Simulation summary

RuAsSe in P2$_{1}$, #4 | r2SCAN+rVV10 | incompressibility: 152 GPa
Ta$_{9}$IrSb$_{2}$ in P4$_{2}$/mmc, #131 | r2SCAN+rVV10 | incompressibility: 218 GPa
Sc$_{3}$HfN$_{4}$ in Pm$\bar{3}$m, #221 | DFT (r2SCAN) | incompressibility: 234 GPa
Hg$_{2}$ReO$_{5}$ in P$\bar{1}$, #2 | DFT (r2SCAN) | incompressibility: 19 GPa
SrIn$_{2}$As$_{2}$ in P6$_{3}$/mmc, #194 | r2SCAN+rVV10 | incompressibility: 53 GPa
Ge4SiO4TeSe5 in P-4 | DFT (r2SCAN) | incompressibility: 13 GPa
B$_{6}$As$_{2}$P in Fddd, #70 | r2SCAN+rVV10 | incompressibility: 68 GPa
KTb$_{2}$AgSe$_{4}$ in Cmcm, #63 | r2SCAN+rVV10 | incompressibility: 48 GPa